Computed values

rev-vdW-DF2 predicts that Ti(HI)NI(ads) → TiNI(ads) + HI(ads) on mixed-terminated (N/Ti) TiN(100) has a r(Ti···I) of the scissile bond in the transition structure of 3.80 angstrom, a ν_imag of the transition state (magnitude, slab frozen) of 29 cm⁻¹, a Bader charge on the adsorbate in the transition state (net) of -0.51 e and a ZPE difference between transition state and initial state of 0.00 eV.
rev-vdW-DF2 predicts that CH3N(CH2)CCHN(CH2)CH2 adsorbed on Ni-terminated δ-Ni2Si(100) (axes b < a < c) has a net atoms-in-molecules (AIM) charge of the adsorbate of -0.45 e, an adsorption-induced work function change at a coverage of one adsorbate per 1.05 nm² of -1.03 eV and an ω_max of the adsorbate (harmonic) of 3081 cm⁻¹.
PW6B95-D3(BJ)//ωB97X-D3(BJ) predicts that the product complex of the gas-phase ligand exchange Cu(Me-amd) + SiH2Cl2 → CuCl + SiH2ClN(C(CH3)(NCH3))(CH3) (singlet; Me-amd: N,N'-dimethylacetamidinate) (remark: not checked against measurements) has a relative enthalpy ΔH at 298 K (isolated reactants taken as zero) of -214.7 kJ mol⁻¹.
PBE0-D3(BJ) on r²SCAN+rVV10 geometries predicts that the reaction Ga-O + H2 → Ga-H + H-O of one molecule with one Ga-O bond in amorphous InGaZnO₄ network (mean over 3 typical bonds) (remark: barely checked against measurements; a learned potential made the glass; probably about 0.2 eV too low, to judge by coupled cluster on molecules; the search is unsure in glasses with a metal; reducing the cations instead may be far more favourable; at some sites the attacked bond doesn't fully break) has a saddle-point energy (isolated molecule + pristine glass taken as zero) of 2.12 eV.
PBE0-D3(BJ)//ωB97X-D3(BJ) predicts that the gas-phase DEA channel HfF₂(OH) + e⁻ → HfF₂⁻ + OH (remark: not checked against measurements) has a thermodynamic threshold energy at 0 K of 4.68 eV.
HSE06-D3(BJ)//r²SCAN+rVV10 predicts that MoO2Cl2 adsorbed on a full inhibitor layer of butylphosphonic acid (bound by BuPO3H2 + OH* → PC4H10O3* + H2O; 4.5 per nm²) on hydroxylated monoclinic ZrO2(-111), with 4.5 bridging OH per nm² (1.33 nm² cell) (remark: not checked against measurements; the reference layer relaxed to a lower form) has an adsorption energy of the intact molecule, negative when bound of -0.61 eV.
LC-ωPBE-D3(BJ)/SMD//B3LYP-D4 with no outer waters predicts that the aqueous conversion of [Sb(OH)2(H2O)2]⁺ (seesaw, singlet) to [Sb(OH)2(H2O)]⁺ (trigonal pyramidal, singlet) (balanced by liquid water) (remark: not checked against measurements) has a standard Gibbs free energy change at 25 °C of 9.8 kJ mol⁻¹.
r²SCAN on HSE06 geometries predicts that an O vacancy neighboring an O vacancy in hafnium oxide (HfO₂) (Pca2₁) (charge +1, spin 1/2, on the O site with 3 Hf at a mean 2.10 Å and the O site with 4 Hf at a mean 2.18 Å, about C1 symmetry, nucleus: O with 3 Hf at 2.05 to 2.13 Å, 3.22 Å from the atom with the most spin) (remark: the electron may be partly the host's own; in a test radical the isotropic part was over 25% off the all-electron value) has an isotropic ¹⁷O HFCC of -9.81 MHz and a ¹⁷O dipolar hyperfine coupling T (A∥ = a_iso + 2T) of -3.96 MHz.
CCSD(T)//ωB97X-D3(BJ) predicts that the gas-phase ion-pair formation e⁻ + GeMeCl3 → GeCl3⁻ + CH3⁺ + e⁻ (remark: not checked against measurements) has a thermodynamic threshold energy at 0 K of 9.39 eV.
LAK on r²SCAN geometries gives β-Ga₂O₃ (space group C2/m) doped with 6.3×10²⁰ cm⁻³ Hf substituting for 1.67% of the Ga (periodic array of neutral dopants, site beside 6 O, at the undoped r2SCAN lattice, no spin-orbit coupling) (remark: not checked against measurements) a free-electron count per dopant of 1.
r²SCAN+rVV10 predicts that the reaction N-H* + ZrCl4 → N-ZrCl3* + HCl (first ligand exchange) on low-cristobalite SiO₂(101) carrying 4.9 NH₂ per 100 Å² (1.63 nm² cell) (remark: the surface is metastable, as it has a lower form; charges from the smooth valence density) has an AIM charge of the reacting N atom in the transition structure of -1.74 e, an AIM charge of the reacting H atom in the transition structure of 0.42 e, an AIM charge of the reacting Zr atom in the transition structure of 2.45 e and an AIM charge of the reacting Cl atom in the transition structure of -0.59 e.
HSE06 (relaxed in HSE06) gives interstitial H in amorphous In-Zn oxide (In:Zn = 5:1) (mean over sites) (remark: a learned potential made the glass; not checked against measurements; in r2SCAN it would probably ionise first at some sites; a larger cell would probably lower r2SCAN's barrier at some sites) a smallest activation energy for an elementary H jump between metal cations, charge state -1 of 0.82 eV.
r²SCAN-D4//ωB97X-D3(BJ) gives vapor-phase Ir(OAc)₃ splitting into neutral Ir(OAc)₂ and OAc fragments (remark: not checked against measurements) a bond strength (BDE, 0 K) of 3.25 eV.
RPBE//rev-vdW-DF2 predicts that the bond scission of adsorbed CCHC(C)CH(C)O that gives CCHC(C)CHC* and O* on ruthenium (101̄1) has a reaction barrier measured from the adsorbed reactant of 0.25 eV.
ωB97X-D3(BJ) predicts that gaseous Hf(NMe2)3(OMe) (name: tris(dimethylamido)(methoxo)hafnium) has a Hf–N distance (center to ligand) of 2.042 angstrom, a Hf–O distance of 1.950 angstrom, a smallest nitrogen–hafnium–nitrogen angle of 107 °, a max. bond angle N-Hf-N of 108 ° and a θ_N-Hf-O of 111 °.
r2SCAN predicts that an O atom (bonded to 1 Ga and 3 Zn; 1.88 Å from the defect) at an O vacancy holding one H (charge -1; as H on metal; the missing O was bonded to 2 In and 2 Zn; nearest metals Zn at 2.0 Å, In at 2.1 Å, In at 2.3 Å, Zn at 2.4 Å and Ga at 2.7 Å) in amorphous In-Ga-Zn-O (In:Ga:Zn = 2:1:2) (remark: not checked against measurements; a learned potential made the glass; it may ionize in a larger cell; metals trap two of the electrons, and in HSE06 such forms are almost never as stable as charge +1; without the cell's charged background, about 0.2 eV higher per unit of positive charge; with the core hole its sign may differ) has an initial-state ΔBE(O 1s) vs. the O mean in the defect-free film of 0.24 eV and an initial-state ΔBE(O 1s) vs. the same atom without the defect of -0.35 eV.
rev-vdW-DF2//r²SCAN+rVV10 predicts that SO₂/Si(100)-(2×1)-H (one H bonded to each dimer atom) (coverage 0.85 per nm², intact) (remark: not checked against measurements; at best metastable, as a reacted form is lower in r2SCAN+rVV10) has an adsorption energy, negative when adsorption is favourable of -0.23 eV.
RPBE predicts that diffusion of the Co vacancy along the Σ9 (221)[1-10] symmetric tilt grain boundary in fluorite CoSi2 (remark: not checked against measurements) has a segregation energy relative to the same defect in bulk CoSi₂ (negative = favourable) of -0.76 eV.
vdW-DF2 predicts that SiMe3(NHSiMe3) adsorbed on bare RuO2(110) (coverage 0.85 per nm², intact) (remark: the same calculation in r2SCAN+rVV10 missed its lab check) has an adsorption energy, negative when adsorption is favourable of -1.52 eV.
ωB97X-D3(BJ) predicts that gaseous Si(allyl)Me3⁺ (doublet, cation of: (allyl)trimethylsilane) has a vibrational zero-point energy of 4.939 eV.
optB88-vdW//rev-vdW-DF2 gives the reaction Mo(N(CH3)2)4* → Mo(CH3NCH2)(N(CH3)2)3* + H* on Si-terminated tetragonal MoSi2(112) precovered with 15.7 Si per nm² (1.65 nm² cell) (remark: the same calculation in rev-vdW-DF2 missed its lab check on clean surfaces' barriers; the barrier may be too high, as the path starts above the reactants' lowest state; the layer rearranges into a lower form than its reference; the search may have missed a lower arrangement of the layer; the layer is metastable) an Ea,app (from the gas-phase reactant) of -1.82 eV.
RPBE + transition-state theory with r²SCAN vibrations predicts that an Al interstitial in intermetallic AuAl (P2₁/m) (cell with β = 92°) (remark: the same calculation in r2SCAN missed its lab check on diffusion in compounds; a lower path may exist) has a common logarithm of the defect's diffusion coefficient, in cm²·s⁻¹, at 300 °C across (100) of -4.6.
rev-vdW-DF2 on r²SCAN+rVV10 geometries predicts that the reaction Si-N + NH3 → Si-NH2 + H-N of one molecule with one Si-N bond in amorphous Si₂N₂O network (at the bond with the lowest transition state found) (remark: barely checked against measurements; a learned potential made the glass; probably about 0.2 eV too low, to judge by coupled cluster on molecules) has a reaction barrier measured from the molecule's most stable state beside the bond of 0.55 eV.
ωB97M-V//ωB97X-D3(BJ) predicts that the CCl + N⁺ dissociation channel of isolated ClCN⁺ (parent molecule: cyanogen chloride) (remark: not checked against measurements) has a dissociation energy at 0 K of 10.34 eV.
r2SCAN gives Hf at the Si position neighboring Mg at the Si position in beta-Si₃N₄ (charge -2, C1 but nearly Cs symmetry, local vibrational mode: the 4th highest of 4, mostly of atoms other than the defect's Mg, in a phonon gap) (remark: may lie within the host's longitudinal optical band) a fraction of the mode's kinetic energy on one N atom 1.93 Å from the defect Mg atom of 0.62, a kinetic energy distribution (KED) fraction for one silicon atom in the vicinity of the defect of 0.06, a fractional contribution of the defect's magnesium atom to the kinetic energy of the mode of 0.05 and a kinetic energy distribution (KED) fraction for one hafnium atom in the vicinity of the defect of 0.03.
optB88-vdW//rev-vdW-DF2 gives adsorbed TiBr on the Al-terminated γ-TiAl(110) surface (remark: the same calculation in rev-vdW-DF2 missed its lab check) a formation energy relative to Ti(s), HBr(g) and H₂(g) of -1.81 eV.
PBE0-D3(BJ)//ωB97X-D3(BJ) predicts that gaseous GaMe(NH2) (name: amido(methyl)gallium) (remark: not checked against measurements) has an ionisation energy (vertical) of 7.50 eV, an adiabatic ionisation potential (AIP) of 6.27 eV, an electron affinity (vertical) of 0.67 eV, an adiabatic electron affinity Eea of 1.07 eV and a vertical electron detachment energy of the anion of 1.36 eV.
LDA predicts that a bilayer of WSSe (S-W-Se from the bottom) midway between AbA BaB and AbA CbC stacking (sites lettered from the bottom, anions in capitals) (remark: not checked against measurements) has a ΔE_tot w.r.t. AbA BaB stacking of 30.15 meV per unit cell, an interlayer separation measured between the facing planes of atoms of 3.186 angstrom and a dipole potential step (upper vacuum relative to lower vacuum) of 1303.6 mV.
PBE0-D3(BJ)//ωB97X-D3(BJ) predicts that MoO₂I₂ + NH₃ → Mo(NH₂O)(OH)I₂ (addition, gas phase) (remark: not checked against measurements; part of the path wasn't followed, so the barrier may be higher) has a H(TS) − H(separated reactants) at 298 K for triplet step 2 of 2 of 265.9 kJ mol⁻¹.
r²SCAN-D4//ωB97X-D3(BJ) gives the gas-phase dissociative ionization e⁻ + SnH2F2 → SnH2F + F⁺ + 2 e⁻ (remark: not checked against measurements) a thermodynamic threshold energy at 0 K of 22.51 eV.
HSE06//r²SCAN+rVV10 predicts that the reaction 1/2 N2(g) → N(surface) on N-adsorbed Ge(100) (θ = 12.5 N/nm², clean starting surface: p(2×2), buckled dimers) (1.28 nm² cell) (remark: r2SCAN+rVV10 missed its lab check on metals; a rebuilt layer, which a real surface needn't reach) has an integral reaction energy at this coverage, averaged from zero coverage of 0.25 eV and an average reaction energy from 9.4 per nm² to this coverage of 0.21 eV.
a collision-limit estimate on CCSD(T)//PBE0-D3(BJ) gives the gas-phase reaction YCl3(PH3) → YCl3 + PH3 (remark: not checked against measurements) an upper-bound log10 k(p→∞) at 200 °C, with k in s⁻¹ of 7.6, an upper-bound log10 k(p→∞) at 300 °C, with k in s⁻¹ of 9.2 and an upper-bound log10 k(p→∞) at 400 °C, with k in s⁻¹ of 10.3.